Relaxed structures from a DFT study of Re on Ge's site in Ge4SeS3 (P-1)

They can include metastable forms and reference structures, such as a clean host or a free molecule. Learned potentials proposed many of the starting structures, and made any amorphous part.

A periodic cell (Ge71ReS54Se18, atomic moments summing to 0.9 μB), relaxed in r2SCAN+rVV10:
144
Lattice="6.8548 8.5378 -10.6638 6.9353 8.5062 10.6651 10.3842 -8.4173 -10.6642" pbc="T T T"
Se 17.793 0.842 -18.452
Ge 14.671 1.164 -17.562
Ge 14.232 -0.894 -14.632
Ge 16.456 1.882 -14.626
Ge 13.074 4.755 -14.626
Ge 18.848 4.802 -14.629
Se 18.973 2.257 -14.452
Se 14.352 -3.433 -14.361
S 16.609 -0.524 -14.355
Se 13.214 2.227 -14.421
S 15.446 5.108 -14.333
S 21.222 5.18 -14.285
S 13.755 -0.557 -12.265
S 10.299 2.231 -12.259
S 16.065 2.277 -12.261
S 12.592 5.057 -12.253
S 18.338 5.083 -12.26
S 11.451 -3.336 -12.214
Ge 11.362 -0.918 -11.966
Ge 10.207 4.643 -11.956
Ge 15.951 4.694 -11.974
Ge 13.688 1.855 -11.93
Ge 12.547 7.47 -11.897
Ge 18.237 7.495 -11.902
Re 10.217 -7.137 -10.257
Ge 12.747 -4.46 -9.468
Ge 21.953 6.894 -9.471
Ge 9.296 -1.665 -9.416
Ge 15.079 -1.625 -9.393
Ge 8.181 3.869 -9.399
Ge 13.908 4.002 -9.383
Ge 19.664 4.023 -9.401
S 10.375 -4.895 -9.309
Ge 11.638 1.139 -9.329
Ge 17.402 1.18 -9.329
Ge 10.581 6.703 -9.345
Ge 16.246 6.825 -9.328
S 21.878 9.308 -9.316
S 12.704 -2.046 -9.091
S 15.014 0.788 -9.055
S 17.285 3.598 -9.056
S 8.186 6.254 -9.13
S 19.585 6.433 -9.09
S 10.494 9.147 -9.146
S 9.247 0.738 -9.039
S 11.527 3.562 -9.047
S 13.856 6.424 -9.047
S 16.121 9.25 -9.048
S 7.599 -4.984 -7.062
S 5.212 6.399 -7.123
Se 9.82 -2.157 -6.965
S 6.368 0.706 -6.976
S 12.15 0.718 -6.975
S 11.01 6.358 -6.973
S 16.766 6.415 -6.973
Se 19.069 9.287 -6.973
Ge 9.992 -4.713 -6.885
Se 15.551 -2.037 -6.896
Se 8.617 3.56 -6.896
Se 14.379 3.622 -6.892
Se 20.162 3.652 -6.908
Ge 7.58 6.878 -6.905
Se 13.219 9.269 -6.899
Ge 9.77 9.608 -6.911
Ge 6.519 -1.693 -6.691
Ge 12.303 -1.7 -6.72
Ge 8.746 1.041 -6.67
Ge 14.526 1.085 -6.684
Ge 5.362 4.005 -6.729
Ge 11.13 3.955 -6.674
Ge 16.896 4.007 -6.686
Ge 13.378 6.736 -6.674
Ge 19.156 6.766 -6.718
Ge 15.718 9.675 -6.676
Ge 8.458 -1.025 -3.964
Ge 9.606 7.569 -3.955
Ge 15.392 7.585 -3.95
Ge 17.634 10.34 -3.967
Ge 14.247 -0.959 -3.904
Ge 10.815 1.901 -3.944
Ge 16.574 1.928 -3.854
Ge 7.209 4.657 -3.922
Ge 13.027 4.673 -3.919
Ge 18.785 4.657 -3.876
Ge 11.837 10.351 -3.938
Ge 4.913 1.888 -3.848
Ge 14.184 13.34 -3.83
Se 5.193 -0.644 -3.719
Se 10.966 -0.631 -3.735
Se 9.733 5.026 -3.725
Se 15.528 5.062 -3.656
S 11.989 7.938 -3.652
S 17.773 7.938 -3.666
Se 14.334 10.796 -3.688
S 7.296 2.255 -3.608
S 13.181 2.273 -3.589
S 16.591 13.576 -3.643
Se 16.727 -0.52 -3.462
S 18.882 2.267 -3.389
S 2.395 -0.745 -1.583
S 8.055 -0.614 -1.591
S 13.751 -0.575 -1.558
S 10.286 2.225 -1.586
S 6.817 5.05 -1.557
S 12.596 5.1 -1.572
S 9.121 7.882 -1.58
S 14.89 7.929 -1.591
S 11.444 10.76 -1.575
S 4.377 2.179 -1.45
S 16.032 2.334 -1.445
S 13.722 13.716 -1.439
Ge 7.905 1.807 -1.275
Ge 6.726 7.482 -1.315
Ge 12.493 7.53 -1.302
Ge 9.062 10.307 -1.279
Ge 13.584 1.825 -1.21
Ge 4.42 4.614 -1.188
Ge 10.217 4.651 -1.245
Ge 14.848 10.332 -1.222
Ge 11.345 13.201 -1.245
Ge 2.002 1.532 -1.078
Ge 16.009 4.812 -1.136
Ge 13.893 16.212 -0.975
Ge 11.622 1.162 1.237
Ge 5.975 1.102 1.258
Ge 8.201 3.953 1.321
Ge 13.95 3.994 1.293
Ge 10.45 6.817 1.261
Ge 12.79 9.617 1.329
S 5.824 3.53 1.594
S 11.566 3.575 1.603
S 8.08 6.378 1.604
S 13.855 6.408 1.605
S 10.395 9.227 1.603
S 12.706 12.029 1.596
S 2.895 3.488 3.543
S 8.706 3.538 3.681
S 7.542 9.174 3.697
Se 10.945 6.415 3.753
Ge 5.264 3.829 3.937
Ge 11.08 3.884 3.973
Ge 7.68 6.763 3.967
Ge 9.921 9.537 3.966
Ge 9.646 7.421 6.666

A periodic cell (Ge71ReS54Se18, charge +2, atomic moments summing to 2.5 μB), relaxed in r2SCAN+rVV10:
144
Lattice="6.8548 8.5378 -10.6638 6.9353 8.5062 10.6651 10.3842 -8.4173 -10.6642" pbc="T T T"
Se 17.805 0.838 -18.423
Ge 14.658 1.164 -17.55
Ge 14.251 -0.882 -14.638
Ge 16.473 1.872 -14.636
Ge 13.078 4.755 -14.633
Ge 18.838 4.781 -14.637
Se 18.983 2.245 -14.455
Se 14.364 -3.418 -14.356
S 16.623 -0.525 -14.355
Se 13.211 2.231 -14.426
S 15.447 5.112 -14.341
S 21.209 5.169 -14.295
S 13.768 -0.557 -12.273
S 10.314 2.229 -12.252
S 16.068 2.278 -12.281
S 12.601 5.053 -12.259
S 18.342 5.075 -12.27
S 11.472 -3.341 -12.216
Ge 11.383 -0.908 -11.966
Ge 15.952 4.689 -11.984
Ge 13.695 1.859 -11.94
Ge 10.222 4.639 -11.947
Ge 12.557 7.461 -11.884
Ge 18.237 7.478 -11.903
Re 10.201 -7.099 -10.146
Ge 12.871 -4.435 -9.452
Ge 9.275 -1.64 -9.433
Ge 15.111 -1.613 -9.394
Ge 8.169 3.871 -9.401
Ge 13.906 4.003 -9.392
Ge 19.662 3.996 -9.397
Ge 21.96 6.782 -9.439
S 10.412 -4.917 -9.33
Ge 11.637 1.145 -9.34
Ge 17.408 1.175 -9.319
Ge 10.576 6.708 -9.35
Ge 16.241 6.826 -9.332
S 21.909 9.284 -9.321
S 8.162 6.271 -9.156
S 10.498 9.158 -9.16
S 12.728 -2.061 -9.092
S 15.019 0.789 -9.052
S 11.522 3.563 -9.057
S 17.289 3.594 -9.062
S 19.608 6.421 -9.085
S 9.241 0.746 -9.036
S 13.853 6.426 -9.049
S 16.131 9.253 -9.044
S 7.618 -4.996 -7.092
S 5.208 6.384 -7.1
Se 9.821 -2.156 -6.98
S 6.361 0.713 -6.973
S 12.154 0.707 -6.982
S 11.001 6.366 -6.98
S 16.779 6.412 -6.976
Se 19.081 9.285 -6.981
Ge 9.975 -4.693 -6.886
Se 15.561 -2.032 -6.9
Se 8.608 3.585 -6.9
Se 14.376 3.625 -6.899
Se 20.159 3.644 -6.907
Ge 7.574 6.842 -6.908
Se 13.211 9.274 -6.898
Ge 9.816 9.617 -6.912
Ge 6.514 -1.687 -6.688
Ge 12.312 -1.701 -6.714
Ge 8.732 1.06 -6.664
Ge 14.523 1.092 -6.688
Ge 5.358 3.971 -6.728
Ge 11.129 3.963 -6.683
Ge 16.893 4.005 -6.701
Ge 13.371 6.739 -6.677
Ge 19.16 6.76 -6.706
Ge 15.714 9.68 -6.675
Ge 8.456 -1.025 -3.964
Ge 9.623 7.558 -3.956
Ge 15.411 7.575 -3.956
Ge 17.635 10.34 -3.963
Ge 14.205 -0.97 -3.912
Ge 4.943 1.877 -3.888
Ge 10.823 1.887 -3.944
Ge 16.594 1.933 -3.866
Ge 7.224 4.659 -3.922
Ge 13.037 4.662 -3.907
Ge 18.798 4.7 -3.891
Ge 11.844 10.339 -3.939
Ge 14.218 13.303 -3.887
Se 5.198 -0.646 -3.709
Se 10.966 -0.643 -3.734
Se 9.747 5.017 -3.717
Se 15.547 5.045 -3.657
S 17.786 7.935 -3.665
Se 14.344 10.776 -3.681
S 7.309 2.256 -3.608
S 13.194 2.256 -3.588
S 12.004 7.931 -3.65
S 16.606 13.571 -3.645
Se 16.718 -0.543 -3.523
S 18.906 2.286 -3.429
S 2.358 -0.716 -1.591
S 8.057 -0.62 -1.589
S 13.761 -0.591 -1.557
S 10.303 2.217 -1.585
S 6.823 5.053 -1.555
S 12.606 5.091 -1.561
S 9.14 7.873 -1.582
S 14.912 7.908 -1.591
S 11.444 10.759 -1.575
S 4.396 2.186 -1.462
S 13.717 13.694 -1.464
S 16.045 2.294 -1.438
Ge 7.923 1.798 -1.272
Ge 6.749 7.488 -1.312
Ge 12.51 7.521 -1.3
Ge 9.062 10.294 -1.279
Ge 11.303 13.177 -1.263
Ge 2.096 1.593 -1.16
Ge 13.573 1.796 -1.223
Ge 4.444 4.649 -1.195
Ge 10.227 4.645 -1.236
Ge 16.048 4.804 -1.159
Ge 14.872 10.314 -1.207
Ge 13.85 16.069 -1.115
Ge 11.615 1.171 1.221
Ge 13.915 4.018 1.241
Ge 5.99 1.102 1.257
Ge 8.204 3.954 1.317
Ge 10.451 6.819 1.258
Ge 12.782 9.613 1.323
S 5.825 3.53 1.592
S 11.557 3.583 1.601
S 8.084 6.377 1.602
S 13.842 6.417 1.599
S 10.39 9.229 1.607
S 12.696 12.031 1.589
S 2.922 3.491 3.552
S 8.708 3.543 3.685
S 7.541 9.174 3.713
Se 10.944 6.416 3.755
Ge 5.301 3.844 3.94
Ge 11.08 3.89 3.981
Ge 7.688 6.764 3.963
Ge 9.92 9.531 3.971
Ge 9.663 7.411 6.641

A periodic cell (Ge31ReS24Se8, charge +2, net moment 3 μB), relaxed in HSE06:
64
Lattice="2.3529 -11.3034 -0.0003 -11.5463 -0.0593 -0.0006 -3.515 2.8268 -10.6645" pbc="T T T"
Re -1.339 -7.185 -10.114
Ge -6.774 -7.445 -9.42
Ge -10.235 -4.612 -9.435
Ge -4.56 -4.573 -9.395
Ge -7.998 -1.806 -9.387
Ge -2.235 -1.801 -9.397
Ge -5.691 0.961 -9.417
S -3.416 -7.839 -9.294
S -12.706 -5.05 -9.329
Ge -11.344 0.916 -9.308
S -9.085 -7.948 -9.116
S -6.911 -5.023 -9.06
S -10.373 -2.235 -9.076
S -4.621 -2.176 -9.055
S -13.767 0.517 -9.137
S -8.059 0.611 -9.075
Se -0.591 -7.74 -7.735
S -9.793 -5.061 -7.101
S -3.943 -5.042 -7.069
S -5.158 0.68 -7.081
S -10.874 0.565 -6.957
Se -6.231 -7.839 -6.95
Ge -9.752 -7.455 -6.885
Ge -1.586 -4.722 -6.855
Se -7.515 -2.172 -6.897
Se -1.73 -2.172 -6.933
Ge -2.804 1.153 -6.901
Ge -3.71 -7.415 -6.843
Ge -7.414 -4.713 -6.712
Ge -10.755 -1.845 -6.709
Ge -4.997 -1.729 -6.7
Ge -8.488 0.94 -6.709
Ge -8.805 -1.189 -4.031
Ge -9.876 -9.543 -3.853
Ge -7.718 -6.786 -3.879
Ge -5.32 -3.855 -3.945
Ge -3.078 -1.074 -3.926
Ge -4.231 -9.503 -3.849
Ge -1.972 -6.701 -3.837
Ge -11.114 -3.849 -3.847
Se -5.205 -6.394 -3.713
Se -6.329 -0.726 -3.697
Se -11.002 -6.384 -3.595
S -8.729 -3.563 -3.613
S -2.947 -3.466 -3.621
S -1.866 -9.09 -3.513
Se -12.111 -0.715 -3.516
S -7.565 -9.191 -3.412
S -5.776 -3.545 -1.583
S -9.161 -0.777 -1.591
S -3.507 -0.676 -1.581
S -8.071 -6.317 -1.538
S -2.393 -6.248 -1.519
S -4.792 -9.172 -1.447
S 1.122 -9.13 -1.433
S -0.064 -3.333 -1.437
Ge -8.156 -3.905 -1.26
Ge -2.507 -3.814 -1.26
Ge -7.069 -9.782 -1.165
Ge -1.344 -9.603 -1.185
Ge -4.778 -6.688 -1.212
Ge -5.856 -1.145 -1.212
Ge -10.414 -6.694 -1.107
Ge -11.451 -1.043 -1.134

A periodic cell (Ge31ReS24Se8, charge +1, net moment 2 μB), relaxed in HSE06:
64
Lattice="2.3529 -11.3034 -0.0003 -11.5463 -0.0593 -0.0006 -3.515 2.8268 -10.6645" pbc="T T T"
Re -1.302 -7.204 -10.169
Ge -10.356 -4.617 -9.471
Ge -5.71 1.082 -9.461
Ge -6.757 -7.45 -9.417
Ge -4.53 -4.598 -9.364
Ge -8.006 -1.8 -9.396
Ge -2.212 -1.82 -9.392
S -3.416 -7.813 -9.276
S -12.735 -5.041 -9.3
Ge -11.328 0.906 -9.313
S -9.071 -7.958 -9.124
S -6.897 -5.031 -9.065
S -10.384 -2.219 -9.085
S -4.603 -2.191 -9.068
S -13.743 0.506 -9.145
S -8.074 0.616 -9.09
Se -0.576 -7.758 -7.767
S -9.806 -5.063 -7.137
S -5.148 0.685 -7.126
S -3.968 -5.024 -7.046
S -10.863 0.561 -6.958
Se -6.234 -7.844 -6.95
Ge -9.763 -7.456 -6.9
Ge -3.711 -7.412 -6.861
Ge -1.59 -4.741 -6.871
Se -7.509 -2.171 -6.911
Se -1.72 -2.182 -6.929
Ge -2.797 1.154 -6.917
Ge -7.436 -4.717 -6.734
Ge -10.745 -1.851 -6.721
Ge -4.986 -1.712 -6.73
Ge -8.477 0.935 -6.726
Ge -8.818 -1.174 -4.002
Ge -7.709 -6.809 -3.871
Ge -5.306 -3.859 -3.936
Ge -3.06 -1.079 -3.912
Ge -9.869 -9.552 -3.841
Ge -4.241 -9.495 -3.836
Ge -1.979 -6.698 -3.836
Ge -11.122 -3.84 -3.835
Se -5.196 -6.401 -3.703
Se -6.333 -0.723 -3.703
Se -10.997 -6.39 -3.625
S -8.733 -3.553 -3.612
S -2.938 -3.468 -3.596
S -1.869 -9.091 -3.521
Se -12.102 -0.719 -3.476
S -7.566 -9.201 -3.373
S -5.786 -3.539 -1.58
S -9.153 -0.787 -1.577
S -3.52 -0.663 -1.573
S -8.087 -6.309 -1.539
S -2.371 -6.266 -1.506
S -4.791 -9.183 -1.441
S 1.117 -9.123 -1.434
S -0.047 -3.348 -1.434
Ge -8.167 -3.899 -1.263
Ge -1.353 -9.585 -1.183
Ge -4.762 -6.717 -1.193
Ge -2.465 -3.83 -1.226
Ge -5.868 -1.136 -1.217
Ge -7.103 -9.797 -1.098
Ge -10.442 -6.68 -1.137
Ge -11.451 -1.013 -1.064

A periodic cell (Ge31ReS24Se8, charge -1), relaxed in HSE06 with forces of up to 0.20 eV/Å left:
64
Lattice="2.3529 -11.3034 -0.0003 -11.5463 -0.0593 -0.0006 -3.515 2.8268 -10.6645" pbc="T T T"
Re -12.821 -7.262 -10.251
Ge -10.389 -4.642 -9.482
Ge -5.686 1.131 -9.485
Ge -6.708 -7.488 -9.408
Ge -13.7 -1.926 -9.392
Ge -8.002 -1.803 -9.406
S -3.434 -7.8 -9.307
S -12.738 -5.022 -9.312
Ge -4.473 -4.647 -9.338
Ge -11.303 0.89 -9.315
S -9.025 -7.985 -9.094
S -6.852 -5.064 -9.057
S -10.369 -2.219 -9.08
S -4.552 -2.234 -9.064
S -13.696 0.462 -9.126
S -8.064 0.605 -9.094
Se -0.573 -7.776 -7.84
S -9.792 -5.078 -7.153
S -5.12 0.671 -7.155
S -3.9 -5.084 -7.042
S -10.841 0.55 -6.965
Se -6.179 -7.871 -6.938
Ge -9.801 -7.49 -6.905
Ge -3.638 -7.49 -6.889
Ge -1.508 -4.798 -6.878
Se -7.479 -2.191 -6.926
Se -1.682 -2.237 -6.922
Ge -2.757 1.177 -6.929
Ge -7.432 -4.742 -6.744
Ge -10.724 -1.858 -6.718
Ge -4.955 -1.713 -6.744
Ge -8.457 0.916 -6.732
Ge -8.849 -1.15 -3.976
Ge -7.738 -6.836 -3.858
Ge -2 -6.679 -3.856
Ge -5.31 -3.853 -3.918
Ge -3.035 -1.06 -3.906
Ge -9.958 -9.491 -3.779
Ge -4.277 -9.459 -3.808
Ge -11.171 -3.798 -3.802
Se -11.022 -6.358 -3.662
Se -5.217 -6.394 -3.686
Se -6.351 -0.7 -3.721
S -1.89 -9.072 -3.553
S -8.761 -3.538 -3.619
S -2.943 -3.46 -3.589
Se -12.115 -0.656 -3.44
S -7.644 -9.198 -3.343
S -5.813 -3.52 -1.581
S -9.138 -0.796 -1.58
S -3.539 -0.63 -1.585
S -8.133 -6.298 -1.545
S -2.369 -6.276 -1.518
S -4.831 -9.175 -1.442
S 1.053 -9.072 -1.391
S -0.063 -3.336 -1.436
Ge -8.206 -3.897 -1.278
Ge -1.376 -9.522 -1.2
Ge -4.764 -6.758 -1.186
Ge 1.029 -6.595 -1.167
Ge -2.427 -3.828 -1.223
Ge -5.88 -1.102 -1.242
Ge -7.259 -9.842 -1.002
Ge -11.437 -0.846 -0.978

A periodic cell (Ge31ReS24Se8, net moment 1 μB), relaxed in HSE06 with forces of up to 0.13 eV/Å left:
64
Lattice="2.3529 -11.3034 -0.0003 -11.5463 -0.0593 -0.0006 -3.515 2.8268 -10.6645" pbc="T T T"
Re -1.314 -7.222 -10.251
Ge -10.378 -4.636 -9.467
Ge -5.695 1.085 -9.477
Ge -6.759 -7.46 -9.424
Ge -4.504 -4.624 -9.356
Ge -13.719 -1.915 -9.386
Ge -8.005 -1.812 -9.402
S -3.429 -7.828 -9.3
S -12.738 -5.042 -9.293
Ge -11.324 0.903 -9.324
S -9.072 -7.959 -9.122
S -6.885 -5.041 -9.063
S -10.379 -2.223 -9.085
S -4.573 -2.215 -9.069
S -13.715 0.472 -9.129
S -8.067 0.602 -9.099
Se -0.587 -7.777 -7.801
S -9.812 -5.069 -7.14
S -5.127 0.676 -7.148
Se -6.221 -7.856 -6.96
S -3.94 -5.052 -7.05
S -10.854 0.561 -6.972
Ge -9.795 -7.477 -6.905
Ge -3.686 -7.444 -6.879
Ge -1.543 -4.789 -6.862
Se -7.494 -2.182 -6.919
Se -1.697 -2.226 -6.921
Ge -2.764 1.163 -6.919
Ge -7.442 -4.732 -6.741
Ge -10.736 -1.852 -6.723
Ge -4.966 -1.713 -6.74
Ge -8.471 0.93 -6.741
Ge -8.825 -1.168 -4.002
Ge -7.72 -6.824 -3.865
Ge -5.295 -3.859 -3.935
Ge -3.029 -1.077 -3.924
Ge -9.905 -9.534 -3.836
Ge -4.243 -9.485 -3.829
Ge -1.986 -6.691 -3.844
Ge -11.151 -3.804 -3.805
Se -5.203 -6.401 -3.699
Se -6.333 -0.717 -3.721
Se -11.012 -6.358 -3.634
S -8.744 -3.548 -3.617
S -2.924 -3.473 -3.597
S -1.864 -9.088 -3.535
S -7.585 -9.208 -3.373
Se -12.097 -0.685 -3.446
S -5.788 -3.533 -1.587
S -9.129 -0.799 -1.586
S -3.516 -0.658 -1.591
S 1.111 -9.077 -1.455
S -8.103 -6.306 -1.543
S -2.368 -6.272 -1.509
S -4.801 -9.184 -1.444
S -0.052 -3.313 -1.421
Ge -8.176 -3.902 -1.274
Ge -1.337 -9.565 -1.192
Ge -4.761 -6.731 -1.191
Ge -2.439 -3.822 -1.224
Ge -5.861 -1.122 -1.236
Ge -7.146 -9.829 -1.091
Ge -10.482 -6.662 -1.14
Ge -11.423 -0.901 -0.99

A periodic cell (Ge31ReS24Se8, charge +2, net moment 3 μB), relaxed in DD-RSH-CAM:
64
Lattice="2.3529 -11.3034 -0.0003 -11.5463 -0.0593 -0.0006 -3.515 2.8268 -10.6645" pbc="T T T"
Re -1.344 -7.183 -10.106
Ge -6.779 -7.445 -9.431
Ge -10.239 -4.614 -9.44
Ge -4.558 -4.575 -9.399
Ge -8.001 -1.805 -9.397
Ge -2.239 -1.795 -9.406
Ge -5.69 0.964 -9.421
S -3.424 -7.84 -9.286
S -12.71 -5.042 -9.327
Ge -11.344 0.913 -9.312
S -9.092 -7.95 -9.119
S -6.912 -5.022 -9.064
S -10.376 -2.236 -9.079
S -4.624 -2.176 -9.056
S -13.772 0.525 -9.144
S -8.06 0.613 -9.079
Se -0.597 -7.735 -7.72
S -9.792 -5.061 -7.099
S -3.943 -5.04 -7.065
S -5.158 0.679 -7.077
Se -6.236 -7.837 -6.95
S -10.872 0.565 -6.954
Ge -9.75 -7.456 -6.878
Se -7.517 -2.17 -6.897
Se -1.735 -2.162 -6.933
Ge -2.803 1.151 -6.896
Ge -3.709 -7.415 -6.833
Ge -1.585 -4.718 -6.847
Ge -7.412 -4.715 -6.709
Ge -10.754 -1.846 -6.705
Ge -4.995 -1.729 -6.693
Ge -8.486 0.939 -6.706
Ge -8.806 -1.19 -4.04
Ge -9.876 -9.543 -3.86
Ge -4.23 -9.501 -3.857
Ge -7.721 -6.783 -3.884
Ge -11.116 -3.854 -3.856
Ge -5.32 -3.854 -3.949
Ge -3.08 -1.073 -3.935
Ge -1.974 -6.7 -3.84
Se -5.203 -6.396 -3.714
Se -6.325 -0.728 -3.696
Se -11 -6.392 -3.595
S -8.73 -3.565 -3.615
S -2.948 -3.465 -3.624
S -1.865 -9.089 -3.516
Se -12.108 -0.722 -3.523
S -7.562 -9.188 -3.42
S -5.774 -3.547 -1.579
S -9.156 -0.779 -1.594
S -3.505 -0.676 -1.582
S -8.068 -6.316 -1.536
S -2.39 -6.246 -1.515
S -4.781 -9.173 -1.448
S 1.123 -9.13 -1.431
S -0.062 -3.345 -1.439
Ge -8.157 -3.904 -1.255
Ge -2.506 -3.812 -1.255
Ge -7.061 -9.779 -1.168
Ge -1.342 -9.601 -1.178
Ge -4.776 -6.69 -1.203
Ge -5.853 -1.145 -1.203
Ge -10.412 -6.696 -1.092
Ge -11.449 -1.053 -1.133

A periodic cell (Ge31ReS24Se8, charge +1, net moment 2 μB), relaxed in DD-RSH-CAM with forces of up to 0.11 eV/Å left:
64
Lattice="2.3529 -11.3034 -0.0003 -11.5463 -0.0593 -0.0006 -3.515 2.8268 -10.6645" pbc="T T T"
Re -1.309 -7.198 -10.159
Ge -10.36 -4.617 -9.476
Ge -5.711 1.083 -9.465
Ge -6.762 -7.449 -9.427
Ge -4.528 -4.6 -9.369
Ge -8.009 -1.8 -9.406
Ge -2.215 -1.815 -9.401
S -3.421 -7.812 -9.274
S -12.74 -5.036 -9.3
Ge -11.328 0.904 -9.317
S -13.747 0.513 -9.151
S -9.076 -7.959 -9.126
S -6.898 -5.028 -9.068
S -10.387 -2.219 -9.088
S -4.607 -2.191 -9.069
S -8.075 0.617 -9.095
Se -0.582 -7.752 -7.754
S -9.806 -5.063 -7.136
S -5.149 0.684 -7.123
S -3.969 -5.024 -7.043
S -10.862 0.561 -6.955
Se -6.24 -7.844 -6.949
Ge -9.761 -7.456 -6.893
Ge -3.711 -7.412 -6.854
Ge -1.59 -4.735 -6.865
Se -7.512 -2.168 -6.91
Se -1.723 -2.171 -6.928
Ge -2.797 1.153 -6.912
Ge -7.436 -4.718 -6.731
Ge -10.743 -1.852 -6.716
Ge -4.984 -1.713 -6.723
Ge -8.475 0.934 -6.723
Ge -8.818 -1.174 -4.01
Ge -7.711 -6.808 -3.876
Ge -5.306 -3.858 -3.939
Ge -3.06 -1.077 -3.92
Ge -9.868 -9.552 -3.849
Ge -4.241 -9.494 -3.842
Ge -1.981 -6.696 -3.839
Ge -11.124 -3.846 -3.842
Se -5.192 -6.404 -3.704
Se -6.329 -0.725 -3.703
Se -10.994 -6.399 -3.627
S -8.734 -3.554 -3.614
S -2.938 -3.468 -3.598
S -1.868 -9.09 -3.525
Se -12.099 -0.724 -3.48
S -7.562 -9.199 -3.38
S -5.784 -3.542 -1.576
S -9.15 -0.788 -1.579
S -3.517 -0.663 -1.573
S -8.084 -6.309 -1.537
S -2.368 -6.265 -1.501
S -4.78 -9.184 -1.441
S 1.118 -9.124 -1.435
S -0.044 -3.359 -1.434
Ge -8.169 -3.898 -1.258
Ge -1.351 -9.583 -1.177
Ge -4.76 -6.719 -1.184
Ge -2.464 -3.828 -1.22
Ge -5.864 -1.136 -1.209
Ge -7.096 -9.794 -1.098
Ge -10.44 -6.683 -1.127
Ge -11.45 -1.023 -1.059

A periodic cell (Ge31ReS24Se8, charge -1), relaxed in DD-RSH-CAM:
64
Lattice="2.3529 -11.3034 -0.0003 -11.5463 -0.0593 -0.0006 -3.515 2.8268 -10.6645" pbc="T T T"
Re -12.841 -7.256 -10.251
Ge -10.386 -4.636 -9.494
Ge -5.69 1.128 -9.497
Ge -6.711 -7.486 -9.421
Ge -13.705 -1.924 -9.403
Ge -8.005 -1.804 -9.42
S -3.449 -7.801 -9.298
S -12.739 -5.013 -9.309
Ge -4.476 -4.644 -9.341
Ge -11.304 0.895 -9.318
S -9.024 -7.979 -9.091
S -6.856 -5.062 -9.059
S -10.374 -2.211 -9.079
S -4.558 -2.229 -9.064
S -13.701 0.463 -9.127
S -8.069 0.605 -9.099
Se -0.576 -7.764 -7.828
S -9.799 -5.081 -7.157
S -5.123 0.672 -7.158
S -3.905 -5.086 -7.037
S -10.846 0.549 -6.959
Se -6.184 -7.862 -6.934
Ge -9.793 -7.496 -6.891
Ge -3.635 -7.494 -6.87
Ge -1.51 -4.798 -6.865
Se -7.484 -2.186 -6.927
Se -1.687 -2.229 -6.917
Ge -2.757 1.178 -6.924
Ge -7.437 -4.744 -6.742
Ge -10.722 -1.861 -6.709
Ge -4.955 -1.713 -6.737
Ge -8.459 0.919 -6.733
Ge -8.844 -1.15 -3.99
Ge -7.741 -6.831 -3.865
Ge -2.005 -6.673 -3.858
Ge -5.31 -3.855 -3.922
Ge -3.036 -1.054 -3.914
Ge -9.953 -9.494 -3.791
Ge -4.272 -9.461 -3.814
Ge -11.169 -3.803 -3.812
Se -11.02 -6.367 -3.667
Se -5.215 -6.4 -3.685
Se -6.341 -0.708 -3.722
S -1.885 -9.066 -3.553
S -8.758 -3.538 -3.62
S -2.94 -3.456 -3.587
Se -12.109 -0.668 -3.457
S -7.635 -9.196 -3.352
S -5.808 -3.524 -1.577
S -9.136 -0.798 -1.588
S -3.533 -0.637 -1.584
S -8.124 -6.304 -1.544
S -2.366 -6.276 -1.51
S -4.828 -9.178 -1.443
S 1.059 -9.075 -1.401
S -0.058 -3.338 -1.437
Ge -8.205 -3.9 -1.27
Ge -1.371 -9.526 -1.189
Ge -4.765 -6.756 -1.172
Ge 1.035 -6.598 -1.153
Ge -2.429 -3.826 -1.212
Ge -5.875 -1.104 -1.231
Ge -7.247 -9.836 -1.003
Ge -11.44 -0.864 -0.979

A periodic cell (Ge31ReS24Se8, net moment 1 μB), relaxed in DD-RSH-CAM with forces of up to 0.15 eV/Å left:
64
Lattice="2.3529 -11.3034 -0.0003 -11.5463 -0.0593 -0.0006 -3.515 2.8268 -10.6645" pbc="T T T"
Re -1.319 -7.216 -10.243
Ge -10.383 -4.635 -9.471
Ge -5.697 1.088 -9.48
Ge -6.762 -7.46 -9.435
Ge -4.503 -4.624 -9.36
Ge -13.721 -1.911 -9.395
Ge -8.006 -1.814 -9.412
S -3.429 -7.824 -9.299
S -12.745 -5.042 -9.293
Ge -11.325 0.902 -9.328
S -9.077 -7.958 -9.122
S -6.886 -5.039 -9.068
S -10.382 -2.223 -9.088
S -4.576 -2.214 -9.07
S -13.719 0.479 -9.135
S -8.068 0.601 -9.103
Se -0.592 -7.771 -7.792
S -9.815 -5.069 -7.138
S -5.13 0.677 -7.144
Se -6.227 -7.853 -6.958
S -3.941 -5.05 -7.045
S -10.854 0.561 -6.97
Ge -9.794 -7.476 -6.897
Ge -3.687 -7.443 -6.875
Ge -1.544 -4.783 -6.855
Se -7.496 -2.178 -6.918
Se -1.702 -2.215 -6.919
Ge -2.765 1.161 -6.916
Ge -7.443 -4.732 -6.739
Ge -10.735 -1.853 -6.718
Ge -4.965 -1.713 -6.734
Ge -8.47 0.93 -6.738
Ge -8.825 -1.169 -4.011
Ge -7.721 -6.822 -3.869
Ge -5.295 -3.86 -3.936
Ge -3.029 -1.076 -3.932
Ge -9.902 -9.534 -3.842
Ge -4.242 -9.486 -3.835
Ge -1.987 -6.689 -3.846
Ge -11.151 -3.809 -3.812
Se -5.199 -6.405 -3.701
Se -6.328 -0.721 -3.722
Se -11.009 -6.367 -3.637
S -8.744 -3.55 -3.62
S -2.923 -3.473 -3.6
S -1.863 -9.086 -3.537
Se -12.092 -0.69 -3.451
S -7.58 -9.206 -3.378
S -5.787 -3.535 -1.582
S -9.127 -0.799 -1.588
S -3.512 -0.66 -1.59
S 1.111 -9.077 -1.456
S -8.101 -6.308 -1.54
S -2.366 -6.271 -1.505
S -4.791 -9.185 -1.444
S -0.049 -3.325 -1.421
Ge -8.177 -3.902 -1.269
Ge -1.334 -9.565 -1.186
Ge -4.76 -6.733 -1.182
Ge -2.44 -3.819 -1.218
Ge -5.858 -1.123 -1.228
Ge -7.138 -9.825 -1.089
Ge -10.48 -6.664 -1.13
Ge -11.422 -0.917 -0.989
